DFT results

Crystal & Case & Method & Remark & Result \\
\hline
F-43m InAs containing 5.6×10²⁰ cm⁻³ of Te_As defects (3.12% of As sites) & non-SOC calculation, ordered array of charge-neutral dopants, undoped r2SCAN+rVV10 cell parameters & TASK on r2SCAN geometries & not checked against measurements & VBM shift upon doping, with host-core alignment -0.055 eV; retained spectral weight at the valence band maximum (VBM) 99 %; projection of the VBM state onto Te 2.4 %; ΔE$_{CBM}$ (doped minus undoped, host cores aligned) -0.030 eV; remaining spectral weight at the bottom of the conduction band 99 %; CBM weight on Te 0.9 % \\
bulk Ge (Fd-3m) containing As_Ge defects at a site fraction of 1.56% (6.8×10²⁰ cm⁻³) & periodic neutral impurities, r2SCAN lattice of the undoped host, spin-orbit coupling neglected, conduction band minimum taken at the L point & TASK on r2SCAN geometries & not checked against measurements & VBM shift upon doping, with host-core alignment -0.066 eV; retained spectral weight at the valence band maximum (VBM) 99 %; projection of the VBM state onto As 1.3 %; ΔE$_{CBM}$ (doped minus undoped, host cores aligned) -0.093 eV; remaining spectral weight at the bottom of the conduction band 97 %; CBM weight on As 1.9 % \\
bulk Ge (Fd-3m) containing Bi_Ge defects at a site fraction of 1.85% (8.1×10²⁰ cm⁻³) & periodic neutral impurities, r2SCAN lattice of the undoped host, spin-orbit coupling neglected, conduction band minimum taken at the L point & DFT-r2SCAN & not checked against measurements & VBM shift upon doping, with host-core alignment -0.039 eV; retained spectral weight at the valence band maximum (VBM) 99 %; projection of the VBM state onto Bi 3.0 %; ΔE$_{CBM}$ (doped minus undoped, host cores aligned) -0.082 eV; remaining spectral weight at the bottom of the conduction band 97 %; CBM weight on Bi 3.6 % \\
bulk Si (Fd-3m) containing In_Si defects at a site fraction of 1.85% (9.2×10²⁰ cm⁻³) & periodic dopants in the neutral charge state, lattice vectors of the r2SCAN-relaxed undoped host, spin-orbit effects omitted & DFT-r2SCAN & not checked against measurements & VBM shift upon doping, with host-core alignment 0.302 eV; retained spectral weight at the valence band maximum (VBM) 71 %; projection of the VBM state onto In 13 %; ΔE$_{CBM}$ (doped minus undoped, host cores aligned) 0.057 eV; remaining spectral weight at the bottom of the conduction band 97 %; CBM weight on In 2.2 % \\
3C-SiC (space group F-43m) with 0.926% of the Si atoms replaced by Al (4.5×10²⁰ cm⁻³) & periodic dopants in the neutral charge state, lattice vectors of the r2SCAN-relaxed undoped host, spin-orbit effects omitted & LAK on r2SCAN geometries & not checked against measurements & VBM shift upon doping, with host-core alignment 0.050 eV; retained spectral weight at the valence band maximum (VBM) 91 %; projection of the VBM state onto Al 1.4 %; ΔE$_{CBM}$ (doped minus undoped, host cores aligned) 0.024 eV; remaining spectral weight at the bottom of the conduction band 100 %; CBM weight on Al 0.4 % \\
InGaZnO4 (R3m) with Ti on 11.1% of the In sites (1.4×10²¹ cm⁻³) & crystal with Ga and Zn in separate layers, periodic array of neutral dopants, at the undoped r2SCAN lattice, no spin-orbit coupling & TASK on r2SCAN geometries & not checked against measurements; dopant states pin the Fermi level, so the carrier count is an estimate & VBM shift upon doping, with host-core alignment 0.005 eV; retained spectral weight at the valence band maximum (VBM) 99 %; projection of the VBM state onto Ti 0.0 %; spin splitting at the top of the valence band (E$_{minority}$ − E$_{majority}$) 0.000 eV; ΔE$_{CBM}$ (doped minus undoped, host cores aligned) 0.098 eV; remaining spectral weight at the bottom of the conduction band 94 % \\
crystalline germanium (Fd-3m) doped to 1.4×10²¹ cm⁻³ with substitutional aluminum (3.12 atomic percent) & periodic neutral impurities, r2SCAN lattice of the undoped host, spin-orbit coupling neglected, conduction band minimum taken at the L point & LAK on r2SCAN geometries & not checked against measurements & VBM shift upon doping, with host-core alignment 0.137 eV; retained spectral weight at the valence band maximum (VBM) 97 %; projection of the VBM state onto Al 2.5 %; ΔE$_{CBM}$ (doped minus undoped, host cores aligned) 0.129 eV; remaining spectral weight at the bottom of the conduction band 94 %; CBM weight on Al 1.1 % \\
2H-MoSe2 (P63/mmc) with Re on 12.5% of the Mo sites (2.0×10²¹ cm⁻³) & bulk layered crystal, periodic array of neutral dopants, at the undoped r2SCAN+rVV10 lattice, no spin-orbit coupling & LAK on r2SCAN+rVV10 geometries & not checked against measurements & VBM shift upon doping, with host-core alignment -0.095 eV; retained spectral weight at the valence band maximum (VBM) 95 %; projection of the VBM state onto Re 5.7 %; spin splitting at the top of the valence band (E$_{minority}$ − E$_{majority}$) 0.133 eV; ΔE$_{CBM}$ (doped minus undoped, host cores aligned) -0.101 eV; remaining spectral weight at the bottom of the conduction band 88 % \\